Calculated properties

1. gaseous PtCl, name: platinum monochloride: ωB97M-V//ωB97X-D3(BJ) Pt 5d character of the excess-electron orbital in the relaxed anion 53 %, Pt 6s character of the excess-electron orbital in the relaxed anion 43 %, √⟨r²⟩ of the excess-electron orbital at the anion's equilibrium structure 1.5 Å